Computed values

- Fe$_9$O$_{10}$ (P$\bar{1}$, triclinic), start: HSE06: G0W0@HSE06 HSE06+G0W0 band gap 1.62 eV, minimum direct quasiparticle gap within a single spin channel (G_0W_0, HSE06 starting point) 1.67 eV, CBM spin splitting ΔE$_{CBM}$ (G₀W₀/HSE06) 0.91 eV, exchange splitting of the valence band maximum from G0W0 on top of HSE06 0.13 eV
- Mg$_2$MnF$_6$ (P$\bar{3}$1m, trigonal), start: HSE06: G0W0@HSE06 HSE06+G0W0 band gap 9.30 eV, minimum direct quasiparticle gap within a single spin channel (G_0W_0, HSE06 starting point) 9.30 eV, CBM spin splitting ΔE$_{CBM}$ (G₀W₀/HSE06) 0.00 eV, exchange splitting of the valence band maximum from G0W0 on top of HSE06 0.00 eV